Crystal; Space group; Case; Theory; Remark; Result
InGaZnO4 (amorphous, low density, 4.75 g/cm³); -; "O atom (neighbours Ga at 1.92 Å (which has 4 O), In at 2.19 Å (5 O), In at 2.23 Å (5 O), Zn at 2.23 Å (4 O); 3.85 Å from the defect) at an O vacancy (charge 0; the missing O was bonded to 2 Ga and 1 Zn; nearest metals Ga at 2.1 Å, Ga at 2.4 Å, Zn at 2.6 Å, In at 3.6 Å and In at 3.6 Å), 1 eV smearing, energy calibration from the experimental ZnO peak position"; r2SCAN with half a core hole; "not checked against measurements; a learned potential made the glass"; "oxygen K-edge photoabsorption cross section at peak 1 of 3 1.01 Mb; O K-edge XAS intensity at the top of peak 2 of 3 (as a cross section) 1.01 Mb; σ_peak (O K-edge XAS, peak 3 of 3) 0.50 Mb"
Mo(C6H6)2 adsorbed on Mo(110) precovered with 11.4 H per nm²; -; 1.75 nm² cell; RPBE//rev-vdW-DF2; the same calculation in rev-vdW-DF2 missed its lab check on clean surfaces; "adsorbate binding energy (negative = attractive) 0.28 eV; shift in adsorption energy vs. the clean surface (positive if weaker) 0.45 eV"
am-HfO2 with a surface OH concentration of 6.7 per nm²; -; "surface O atom (bonded to H and Hf, and to Hf of the adsorbate; level with the adsorbate-free surface's top heavy atom; one of 2 alike) beside intact adsorbed HfBr4, 0.84 nm⁻² coverage"; HSE06 ΔSCF on r2SCAN+rVV10 geometries; "its lab check passed, but had no case like this; one small patch, and a learned potential made the glass"; "binding energy Eb of the oxygen 1s level with respect to the vacuum level of the surface without adsorbates (calibrated to one measured line) 536.53 eV; EB(O 1s) − EB(substrate O 1s) 2.18 eV"
bulk rhodium; Fm-3m; etch reaction Rh(s) + 3 Hhfac(g) → Rh(hfac)3(g) + 1.5 H2(g); RPBE//r2SCAN+rVV10; only r2SCAN+rVV10 has a lab check's verdict; ΔE_rxn per atom removed (overall reaction) 1.06 eV
orthorhombic rhodium silicide; Pnma, no. 62; (102) slab, outer planes as cut: Si/Rh/Si/RhSi at depths of 0.0/0.3/0.4/0.8 Å, axes: 5.6 × 3.1 × 6.4 Å; RPBE//rev-vdW-DF2; not checked against measurements; γ_surf (at mid-range chemical potentials) 1.79 J/m2
tetragonal tungsten disilicide; I4/mmm, no. 139; C11b-type structure, fully relaxed shear deformation in the (110)[1-11] system; r²SCAN; not checked against measurements; engineering shear strain at peak shear stress 24.5 %
amorphous SiO2 film surface with an areal OH density of 4.1/nm²; -; "reaction [C5H9O2]* + MoCl5 → Cl* + [C5H9O2]MoCl4 at a full inhibitor layer of pivalic acid (bound by tBuCOOH + OH* → C5H9O2* + H2O; 2.8 per nm²), less one molecule per cell,, slab cell with a surface area of 1.45 nm²"; rev-vdW-DF2//r2SCAN+rVV10; "not checked against measurements; a higher saddle may lie on the way; an unconfirmed saddle; one patch of a glass that a learned potential made; the slab has a lower form"; "transition-state level, with the zero of energy at the separated reactants 1.44 eV; reaction barrier from the adsorbed state 2.31 eV"
gaseous RuCl⁻; -; quintet, anion of: ruthenium monochloride; ωB97M-V//ωB97X-D3(BJ); the triplet is spin-contaminated, so the true gap may differ much; E(triplet) − E(quintet) 0.17 eV
tetragonal zirconium trialuminide; I4/mmm, no. 139; point defect v_{Al}, D0₂₃ structure; RPBE + transition-state theory with r2SCAN vibrations; the same calculation in r2SCAN missed its lab check on diffusion in compounds; log10 of the defect diffusion coefficient along the c axis in cm²/s at 300 °C -10.7
TiSi2(001) (Strukturbericht C54, clean surface); -; "F atom (bonded to Ti of the surface; one of 2 alike) of reacted NF3 (split into N (on Si and Ti), F (on Si) and 2 × F (on Ti)), 0.64 nm⁻² coverage"; r2SCAN+rVV10; "the thin slab distorts; the surface is metastable, as it has a lower form; other products may be lower"; "F(adsorbate)-Ti(surface) bond distance 1.80 Å; z − z(top heavy atom of the adsorbate-free surface) 1.9 Å"
MoSi2(110)/TiN(111)/MoSi2(110) trilayer (C11b MoSi2, 3 atomic layers of N-terminated rock-salt TiN); -; bottom layer first, near-coincidence cell with 3, 7 and 3 surface unit cells, strain no more than 0.8%, twist angles between neighbouring crystals' close-packed directions θ1 = 19°, θ2 = 19°; r²SCAN; an idealized interface; "net QTAIM charge per unit area of the lower MoSi2 10.6 e/nm²; net Bader charge of the TiN normalised by interface area -21.3 e/nm²; net Bader charge per unit area of the upper MoSi2 10.6 e/nm²"
an isolated pair of neutral Cr and Ge atoms; -; lowest electronic state found, spin-unrestricted; scalar-relativistic r2SCAN; -; "number of unpaired electrons (nα − nβ) at r = 0.6 Å 0.00; number of unpaired electrons (nα − nβ) at r = 0.7 Å 0.00; number of unpaired electrons (nα − nβ) at r = 0.8 Å 0.00; number of unpaired electrons (nα − nβ) at r = 0.9 Å 0.00; number of unpaired electrons (nα − nβ) at r = 1 Å 0.00; number of unpaired electrons (nα − nβ) at r = 1.1 Å 2"
clean Si0.75Ge0.25(001)-2×1; -; "band of the Si-Ge stretch of GeH3 bonded to Si (mixed with the motion of the slab's own bonds; one mode per cell) at the reacting site after the step GeH4(g) → GeH3* + H* (at the two atoms of one dimer (bare Si and bare Si)), A_cell = 2.4 nm²"; PBEsol; "not checked against measurements; the product may have lower forms; rough, from few k-points"; in-plane IR intensity per cell (x + y) 0.1 km/mol
Hf0.5Zr0.5O2:Be (3.12 cat%) in the monoclinic P21/c phase with compensating V_O on 1.56% of sites; -; epitaxial constraint: polar phase (111), biaxial strain -2%, orientation of lowest energy for this phase, 1 SQS, Zr16Hf15BeO63; r2SCAN+rVV10; "not checked against measurements; the monoclinic phase is strongly distorted"; calculated energy band gap (counting any defect levels) 4.51 eV
bare W(110) versus amorphous Si3N4 with 4.3 NH2 and 4.3 NH per nm²; -; initial uptake of AlCl3 with no inhibitor, at 10 Pa precursor; transition-state theory on optB88-vdW//r2SCAN+rVV10 (no better than guessing on published processes); "r2SCAN+rVV10 missed its lab check on sticking probabilities; first steps on ideal surfaces, not a film's selectivity; one patch of a glass that a learned potential made; the slab has a lower form; this approach missed its lab check on selectivity; uptake on Si3N4 may be too high; uptake on W(110) may be too high"; "log10 of the relative uptake rate on W(110) versus Si3N4 at 150 °C 0.0; log10 of the relative uptake rate on W(110) versus Si3N4 at 250 °C 0.0; log10 of the relative uptake rate on W(110) versus Si3N4 at 350 °C 0.0"
formation of [SiH2]⁻ together with rearranged [NiPr2]⁺ by electron impact on SiH2(NiPr2)(g); -; -; ωB97M-V//ωB97X-D3(BJ); not checked against measurements; Eth (thermochemical, 0 K) 6.92 eV
gaseous Ru(NMe2); -; name: (dimethylamido)ruthenium; ωB97M-V//ωB97X-D3(BJ); "not checked against measurements; spin-contaminated"; "vertical electron affinity 0.61 eV; EA (adiabatic) 0.68 eV; anion vertical electron detachment energy (VEDE) 0.66 eV"
RuAl; Pm-3m; F migration by the interstitial mechanism; r2SCAN+rVV10 + harmonic transition-state theory on rescaled r2SCAN geometries and vibrations; "not checked against measurements; rough, as the barrier is comparable to kT; most of the impurity would be trapped at vacancies, so a measured diffusivity would be lower"; "log₁₀ D (D in m²/s) at 100 °C -8.5; log₁₀ D (D in m²/s) at 400 °C -8.0; log₁₀ D (D in m²/s) at 800 °C -7.7; effective activation energy of diffusivity, −kB d(ln D)/d(1/T), at 400 °C 0.09 eV; log10 of the diffusion pre-exponential factor D0 (m²/s) at 400 °C -7.3"
the gas-phase dissociative ionization e⁻ + GeF4(NHMe2) → GeF3(NHMe2)⁺ + F + 2 e⁻; -; -; ωB97M-V//ωB97X-D3(BJ); not checked against measurements; Eth (thermochemical, 0 K) 11.79 eV
Cu solute at the Σ3 (112)[1-10] STGB in fcc Al; -; one solute per 0.78 nm² of boundary area; r²SCAN; not checked against measurements; solute segregation energy at the fracture surface, lowest-energy site of both surfaces, relative to a substitutional site in bulk Al (negative means attraction to the surface) -0.04 eV
isolated neutral H–P atom pair; -; lowest state identified, negative values mean the phosphorus end is negative; scalar-relativistic r2SCAN; -; "μ at 0.6 Å separation -0.94 D; μ at 0.7 Å separation -0.98 D; μ at 0.8 Å separation -0.97 D; μ at 0.9 Å separation -0.93 D; μ at 1 Å separation -0.87 D; μ at 1.1 Å separation -0.79 D"
one zinc atom replacing aluminum in the uppermost plane of the aluminum-terminated (001) face of theta-CuAl2; -; -; r2SCAN+rVV10 on rescaled rev-vdW-DF2 geometries; the same calculation in rev-vdW-DF2 missed its lab check on pure metals; "reaction energy ΔE for host + Zn(s) → Zn-substituted host + Al(s) 0.11 eV; segregation energy relative to the equivalent site 4.7 Å below the surface (negative if this site is favored) -0.18 eV"
rutile-based superlattice of TiO2 and SiO2 layered parallel to the (100) plane; -; alternating 7 and 1 cation planes, zero stress, space group P2/m, ideal rutile axes; LDA; not checked against measurements; "lattice constant a 4.528 Å; lattice parameter b 4.492 Å; cell length c 2.887 Å; V per formula unit 29.36 Å^3; largest deviation of α, β or γ from 90° 0.3 deg"
gaseous Ga(SiMe3)Cl2; -; name: dichloro(trimethylsilyl)gallium; ωB97M-V//ωB97X-D3(BJ); -; "proportion of Cl 3p character in the vertically ionised molecular orbital 36 %; proportion of Si 3p character in the vertically ionised molecular orbital 26 %; proportion of Ga 4s character in the vertically ionised molecular orbital 10 %; proportion of C 2p character in the vertically ionised molecular orbital 10 %; proportion of Ga 4p character in the vertically ionised molecular orbital 7 %; proportion of H 1s character in the vertically ionised molecular orbital 6 %"
reaction [Ge(H3SiO4)(OH)3] + H2O ⇌ [Ge(H3SiO4)(OH)4]⁻ + H⁺ in aqueous solution; -; ligand, in any protonation state: silicate; r2SCAN-D4/SMD//B3LYP-D4 with 12 explicit outer waters; "the same calculation in ωB97M-V/SMD missed its lab check; the method's mean absolute error on like measurements is 2.6 log units"; pKa (25 °C) 7.2
gas-phase oxidative addition IrCp(CO) + CH3OH → IrH(CH3O)Cp(CO); -; -; transition-state theory with Eckart tunneling on PW6B95-D3(BJ)//ωB97X-D3(BJ); "the same calculation in ωB97M-V missed its lab check on rates; needs a change of spin, so may be far slower; overstated, as the saddle lies below the reactants; may be far slower at low pressure; a path in another spin may be far faster; strong spin-orbit coupling is left out"; "log10(k∞/cm³ molecule⁻¹ s⁻¹) at 100 °C on the singlet surface -10.9; log10(k∞/cm³ molecule⁻¹ s⁻¹) at 200 °C on the singlet surface -11.8; log10(k∞/cm³ molecule⁻¹ s⁻¹) at 300 °C on the singlet surface -12.4; log10(k∞/cm³ molecule⁻¹ s⁻¹) at 400 °C on the singlet surface -12.8"
bare W(110) slab; -; "reaction Mo(CO)6 → Mo(CO)5* + CO* at a full inhibitor layer of butylphosphonic acid (bound by BuPO3H2 → PC4H10O3* + ½ H2; 5.4 per nm²), less one molecule per cell,, slab cell with a surface area of 1.48 nm²"; rev-vdW-DF2//r2SCAN+rVV10; "not checked against measurements; a higher saddle may lie on the way; from a constrained structure, not a true saddle; the inhibitors move aside, over an unknown barrier; the reference layer relaxed to a lower form"; "transition-state level, with the zero of energy at the separated reactants 2.43 eV; reaction barrier from the adsorbed state 2.87 eV; transition-state energy difference between the inhibited and uninhibited surfaces (inhibited − uninhibited, each at its best site) 7.27 eV"
F atom elimination from RuF5 upon gas-phase electron capture to leave the RuF4⁻ anion; -; -; PBE0-D3(BJ)//ωB97X-D3(BJ); not checked against measurements; Eth (thermochemical, 0 K) -1.70 eV
CoH(PF3)3* → Co(PF3)3* + H* on the Si-terminated CoSi2(111) surface; -; -; optB88-vdW//rev-vdW-DF2; this method puts whole depositions too far uphill; energy change of the surface reaction, each species adsorbed on its own -0.21 eV
isolated neutral S–Ru atom pair; -; lowest-energy electronic solution found, vs. two non-interacting atoms; scalar-relativistic ωB97M-V; not checked against measurements; "interatomic potential energy U(r) at r = 0.6 Å 739.2 eV; interatomic potential energy U(r) at r = 0.7 Å 449.0 eV; interatomic potential energy U(r) at r = 0.8 Å 278.3 eV; interatomic potential energy U(r) at r = 0.9 Å 168.5 eV; interatomic potential energy U(r) at r = 1 Å 101.1 eV; interatomic potential energy U(r) at r = 1.1 Å 61.03 eV"
gaseous Mo(CO)(CNMe); -; name: carbonyl(methyl isocyanide)molybdenum; PBE0-D3(BJ)//ωB97X-D3(BJ); not checked against measurements; anion vertical electron detachment energy (VEDE) 1.60 eV
aqueous conversion of [Cu(C2HO4)(H2O)5]⁺ (octahedral, doublet, ligand bound by 1 carboxyl O, protonated at carboxyl O) to [Cu(C2HO4)(H2O)4]⁺ (square pyramidal, doublet, ligand bound by 1 carboxyl O, protonated at carboxyl O); -; "balanced by liquid water; ligand, in any protonation state: oxalate"; r2SCAN-D4/SMD//B3LYP-D4 with no outer waters; not checked against measurements; ΔG° at 25 °C 2.0 kJ mol⁻¹